Calculations on CrSCl (I4₁/a, No. 88) with r2SCAN+rVV10 yield a cell volume per atom of 19.6 A^3/atom.
Calculations on hafnium molybdenum arsenide (Hf₃MoAs₆) (P2₁/m, No. 11) with r2SCAN+rVV10 yield a cell volume per atom of 18.2 A^3/atom.
Calculations on WOI₂ (P4₂/mmc, No. 131) with r2SCAN+rVV10 yield a cell volume per atom of 26.0 A^3/atom.
Calculations on Na2SrSi4 (I-42m) with r²SCAN yield a cell volume per atom of 25.6 A^3/atom.
Calculations on Mn2Sn2O5 (P-1) with r2SCAN+U+rVV10 yield a cell volume per atom of 13.8 A^3/atom.
Calculations on ZrGeTe₃ (Fdd2, No. 43) with r2SCAN+rVV10 yield a cell volume per atom of 30.6 A^3/atom.
Calculations on Sc2MoO6 (P21/c) with r²SCAN yield a cell volume per atom of 11.2 A^3/atom.
Calculations on Pd5Te3 (P2) with r2SCAN+rVV10 yield a cell volume per atom of 20.4 A^3/atom.